A neutral gallium interstitial (Ga<sub>i</sub>) in Ba3 Ga2 in No. 127 (30-atom cell) was studied in DFT-LDA, where its D(E) averaged from about 0.4 eV below to about 0.4 eV above E<sub>F</sub> equals 1.103 states/eV per atom.

A neutral Ge-on-Te antisite in Sc10Ge3Te3 in P-62m (32-atom cell) was studied in vdW-DF3-opt2, where its D(E) averaged from about 0.4 eV below to about 0.4 eV above E<sub>F</sub> equals 0.827 states/eV per atom.

A neutral Ru vacancy (next to 8 Al, 1 Co and 5 Ru) in Ru3CoNiAl5 in P4mm (40-atom cell) was studied in r²SCAN, where its D(E) averaged from about 0.4 eV below to about 0.4 eV above E<sub>F</sub> equals 0.484 states/eV per atom.

Ca1 Pt4 Si2 in No. 136 was studied in HSE, where its D(E) averaged from about 0.4 eV below to about 0.4 eV above E<sub>F</sub> equals 0.312 states/eV per atom.

A tungsten dopant on a silicon site (W<sub>Si</sub>) in tantalum disilicide in No. 153 (1 in 18) was studied in GGA-PBEsol, where its D(E) averaged from about 0.4 eV below to about 0.4 eV above E<sub>F</sub> equals 0.343 states/eV per atom.

A neutral vacant lanthanum site (Va<sub>La</sub>) in C1 Co1 La1 in No. 131 (24-atom cell) was studied in r²SCAN (remark: doubtful), where its D(E) averaged from about 0.4 eV below to about 0.4 eV above E<sub>F</sub> equals 0.644 states/eV per atom.

A lanthanum dopant on a strontium site (La<sub>Sr</sub>) in Ag1 Au1 Mg1 Sr1 in No. 160 (1 in 13) was studied in r²SCAN, where its D(E) averaged from about 0.4 eV below to about 0.4 eV above E<sub>F</sub> equals 0.439 states/eV per atom.

Mo1 Sn1 Te4 in No. 187 was studied in vdW-DF3-opt2 (remark: doubtful), where its D(E) averaged from about 0.4 eV below to about 0.4 eV above E<sub>F</sub> equals 0.401 states/eV per atom.

A neutral vacant zirconium site (Va<sub>Zr</sub>) in Ag1 Sn1 Zn1 Zr1 in No. 47 (32-atom cell) was studied in HSE, where its D(E) averaged from about 0.4 eV below to about 0.4 eV above E<sub>F</sub> equals 0.344 states/eV per atom.

Within r²SCAN+rVV10+SOC, a scandium dopant on a zirconium site (Sc<sub>Zr</sub>) (site 3 of 3) in S1 Se3 Te2 Zr3 in No. 156 (1 in 12) is found to have a D(E) averaged from about 0.4 eV below to about 0.4 eV above E<sub>F</sub> of 0.171 states/eV per atom.

A gallium dopant on a boron site (Ga<sub>B</sub>) in B4 Ba1 Pt4 in No. 87 (1 in 12) was studied in r²SCAN+SOC, where its D(E) averaged from about 0.4 eV below to about 0.4 eV above E<sub>F</sub> equals 0.252 states/eV per atom.

An indium dopant on a zinc site (In<sub>Zn</sub>) in C1 Fe1 La2 Zn1 in No. 123 (1 in 6) was studied in HSE (remark: doubtful: the cells may be in different spin or electronic states, so their differences needn't come from the stated change), where its D(E) averaged from about 0.4 eV below to about 0.4 eV above E<sub>F</sub> equals 0.533 states/eV per atom, its spin polarization near the Fermi level equals 11.50 %, its cell spin magnetic moment equals 11.04 μB and its largest local spin magnetic moment μ<sub>spin</sub> equals 2.528 μB.